{"formula": "cubic Rh(110) contact to hexagonal BN(0001)", "xc": "r2SCAN+rVV10 with HSE06 band edges", "remark": "this method failed a lab check: a barrier's change between two metals on one substrate", "ΦBn [eV]": 2.51, "ΦBp [eV]": 3.01}
{"formula": "Pt(110)/PtSe2 monolayer junction", "xc": "r2SCAN+rVV10 with HSE06 band edges", "remark": "this method failed a lab check: a barrier's change between two contacts, against spectra", "ΦBn [eV]": 1.11, "ΦBp [eV]": 0.634}
{"formula": "cubic PdCu3(111) contact to rhombohedral YOF(0001)", "xc": "r2SCAN+rVV10 with HSE06 band edges", "remark": "this method failed a lab check: a barrier's change between two metals on one substrate", "ΦBn [eV]": 3.39, "ΦBp [eV]": 3.27}
{"formula": "Al on Cd2SeTe(110)", "xc": "r2SCAN with HSE06 band edges", "remark": "this method failed a lab check: a barrier's change between two contacts on one III–V crystal; this method failed a lab check: a barrier's change between two nitrides or other such compounds on Si or Ge", "ΦBn [eV]": -0.0839, "ΦBp [eV]": 1.18}
{"formula": "tetragonal TiAl3(101) contact to rhombohedral CaMgC2O6(10-14)", "xc": "r2SCAN+rVV10 with HSE06 band edges", "remark": "this method failed a lab check: a barrier's change between two metals on one substrate", "ΦBn [eV]": 2.37, "ΦBp [eV]": 4.83}
{"formula": "cubic Ag(111) contact to trigonal HfSe2(0001)", "xc": "r2SCAN+rVV10 with HSE06 band edges", "remark": "this method failed a lab check: a barrier's change between two metals on one substrate", "ΦBn [eV]": 0.162, "ΦBp [eV]": 0.837}
{"formula": "P-3m1 Sc2C(0001) on R3m Ga3PO7(11-20), fit 2", "xc": "r2SCAN+rVV10 with HSE06 band edges", "remark": "this method failed a lab check: a barrier's change between two metals on one substrate", "ΦBn [eV]": 0.505, "ΦBp [eV]": 4.96}
{"formula": "cubic PrCd(110) contact to hexagonal CuScO2(11-20)", "xc": "r2SCAN+rVV10 with HSE06 band edges", "remark": "this method failed a lab check: a barrier's change between two metals on one substrate; 4f levels left out", "ΦBn [eV]": 1.23, "ΦBp [eV]": 2.42}
{"formula": "monoclinic MoO2(10-1) contact to cubic AlSb(110)", "xc": "r2SCAN+rVV10 with HSE06 band edges", "remark": "this method failed a lab check: a barrier's change between two metals on one substrate", "ΦBn [eV]": 0.956, "ΦBp [eV]": 0.598}
{"formula": "monolayer WS2 on HfN(100)", "xc": "r2SCAN+rVV10 with HSE06 band edges", "remark": "this method failed a lab check: a barrier's change between two contacts, against spectra", "ΦBn [eV]": 0.259, "ΦBp [eV]": 1.81}
{"formula": "cubic ZrN(100) contact to tetragonal MgF2(100)", "xc": "r2SCAN+rVV10 with HSE06 band edges", "remark": "this method failed a lab check: a barrier's change between two metals on one substrate", "ΦBn [eV]": 1.49, "ΦBp [eV]": 8.14}
{"formula": "Au(001) on Nb2O5(100) (B-type pentoxide structure)", "xc": "r2SCAN+rVV10 with HSE06 band edges", "ΦBn [eV]": 0.364}
{"formula": "hexagonal SrAg5(11-21) contact to orthorhombic BiVO4(010)", "xc": "r2SCAN+rVV10 with HSE06 band edges", "remark": "this method failed a lab check: a barrier's change between two metals on one substrate", "ΦBn [eV]": 0.316, "ΦBp [eV]": 3.23}
{"formula": "orthorhombic CaAg(001) contact to trigonal Si3N4(10-10)", "xc": "r2SCAN+rVV10 with HSE06 band edges", "remark": "this method failed a lab check: a barrier's change between two metals on one substrate", "ΦBn [eV]": 3.12, "ΦBp [eV]": 3.03}
{"formula": "cubic LaNi2(110) contact to trigonal Ba3MgNb2O9(11-20)", "xc": "r2SCAN+rVV10 with HSE06 band edges", "remark": "this method failed a lab check: a barrier's change between two metals on one substrate", "ΦBn [eV]": 0.133, "ΦBp [eV]": 4.13}
{"formula": "cubic Au(100) contact to rhombohedral AgScO2(01-12), lattice match 3", "xc": "r2SCAN+rVV10 with HSE06 band edges", "remark": "this method failed a lab check: a barrier's change between two metals on one substrate", "ΦBn [eV]": 1.81, "ΦBp [eV]": 1.71}
{"formula": "interface between Sn(100) and Zr-terminated CaZrO3(010)", "xc": "r2SCAN+rVV10 with HSE06 band edges", "ΦBn [eV]": 1.93}
{"formula": "cubic YPt3(110) contact to cubic Sc2O3(110)", "xc": "r2SCAN+rVV10 with HSE06 band edges", "remark": "this method failed a lab check: a barrier's change between two metals on one substrate", "ΦBn [eV]": 2.36, "ΦBp [eV]": 3.33}
{"formula": "cubic LaPd3(111) contact to hexagonal InGaO3(0001)", "xc": "r2SCAN+rVV10 with HSE06 band edges", "remark": "this method failed a lab check: a barrier's change between two metals on one substrate", "ΦBn [eV]": -0.0529, "ΦBp [eV]": 3.35}
{"formula": "PtTe/WSSe monolayer (Se side down) junction", "xc": "r2SCAN+rVV10 with HSE06 band edges", "remark": "this method failed a lab check: a barrier's change between two contacts, against spectra", "ΦBn [eV]": 1.42, "ΦBp [eV]": 0.510}
{"formula": "tetragonal NbP(001) contact to monoclinic Al2Ge2O7(110)", "xc": "r2SCAN+rVV10 with HSE06 band edges", "remark": "this method failed a lab check: a barrier's change between two metals on one substrate", "ΦBn [eV]": 1.08, "ΦBp [eV]": 4.58}
{"formula": "cubic FeNi3(100) contact to cubic Cs2ZrCl6(100)", "xc": "r2SCAN+rVV10 with HSE06 band edges", "remark": "this method failed a lab check: a barrier's change between two metals on one substrate", "ΦBn [eV]": 1.41, "ΦBp [eV]": 3.52}
{"formula": "hexagonal WN(0001) contact to orthorhombic ScAlN2(100) [wurtzite (11-20)]", "xc": "r2SCAN+rVV10 with HSE06 band edges", "remark": "this method failed a lab check: a barrier's change between two metals on one substrate", "ΦBn [eV]": 1.89, "ΦBp [eV]": 2.32}
{"formula": "PdCoO2 on InP(001)", "xc": "r2SCAN with HSE06 band edges", "remark": "this method failed a lab check: a barrier's change between two contacts on one III–V crystal; this method failed a lab check: a barrier's change between two nitrides or other such compounds on Si or Ge", "ΦBn [eV]": -0.0834, "ΦBp [eV]": 1.42}